{"formula": "MgZn₂O₃", "sg": "Cc, No. 9", "case": "at 300 kelvin", "xc": "DFT-r2SCAN", "median mean free path of heat carriers [nm]": 140, "median speed of heat-carrying phonons [km s⁻¹]": 3.5, "median phonon scattering time for heat-carrying modes [ps]": 35}
{"formula": "Sr₂Cu₂TeO₆Br₂", "sg": "P2₁/c, No. 14", "case": "at 300 kelvin", "xc": "DFT-r2SCAN", "median mean free path of heat carriers [nm]": 7.4, "median speed of heat-carrying phonons [km s⁻¹]": 2.0, "median phonon scattering time for heat-carrying modes [ps]": 3.9}
{"formula": "β-ZrSi", "sg": "Cmcm", "case": "at 300 K", "xc": "DFT-r2SCAN", "median mean free path of heat carriers [nm]": 130, "median speed of heat-carrying phonons [km s⁻¹]": 3.9, "median phonon scattering time for heat-carrying modes [ps]": 25}
{"formula": "BaSrAg2Se2F2", "sg": "P4mm", "case": "at 300 K", "xc": "DFT-r2SCAN", "median mean free path of heat carriers [nm]": 3.2, "median speed of heat-carrying phonons [km s⁻¹]": 1.7, "median phonon scattering time for heat-carrying modes [ps]": 2.1}
{"formula": "BaBe(PO₄)F", "sg": "Cc, No. 9", "case": "at 600 kelvin", "xc": "DFT-r2SCAN", "median mean free path of heat carriers [nm]": 2.2, "median speed of heat-carrying phonons [km s⁻¹]": 2.0, "median phonon scattering time for heat-carrying modes [ps]": 1.4}
{"formula": "MnScO3", "sg": "P21/c", "case": "at 300 K", "xc": "r2SCAN+U", "median mean free path of heat carriers [nm]": 2.3, "median speed of heat-carrying phonons [km s⁻¹]": 2.8, "median phonon scattering time for heat-carrying modes [ps]": 0.91}
{"formula": "Cu6WSiS8", "sg": "P63mc", "case": "at 300 K", "xc": "DFT-r2SCAN", "median mean free path of heat carriers [nm]": 160, "median speed of heat-carrying phonons [km s⁻¹]": 2.2, "median phonon scattering time for heat-carrying modes [ps]": 59}
{"formula": "Gd3AuO6", "sg": "P-1", "case": "at 300 K", "xc": "DFT-r2SCAN", "median mean free path of heat carriers [nm]": 99, "median speed of heat-carrying phonons [km s⁻¹]": 2.7, "median phonon scattering time for heat-carrying modes [ps]": 30}
{"formula": "MnIn2AlS6", "sg": "C2/c", "case": "at 300 K", "xc": "DFT-r2SCAN", "median mean free path of heat carriers [nm]": 85, "median speed of heat-carrying phonons [km s⁻¹]": 2.9, "median phonon scattering time for heat-carrying modes [ps]": 26}
{"formula": "Cd₄Be₃Si₃O₁₂S", "sg": "P4̄3n, No. 218", "case": "at 300 kelvin", "xc": "DFT-r2SCAN", "median mean free path of heat carriers [nm]": 160, "median speed of heat-carrying phonons [km s⁻¹]": 2.6, "median phonon scattering time for heat-carrying modes [ps]": 37}
{"formula": "Ba₂AlRuO₆", "sg": "R3̄m, No. 166", "case": "at 300 kelvin", "xc": "DFT-r2SCAN", "median mean free path of heat carriers [nm]": 32, "median speed of heat-carrying phonons [km s⁻¹]": 2.9, "median phonon scattering time for heat-carrying modes [ps]": 11}
{"formula": "CuAlGeSe₄", "sg": "I4̄, No. 82", "case": "at 300 kelvin", "xc": "DFT-r2SCAN", "median mean free path of heat carriers [nm]": 120, "median speed of heat-carrying phonons [km s⁻¹]": 2.3, "median phonon scattering time for heat-carrying modes [ps]": 48}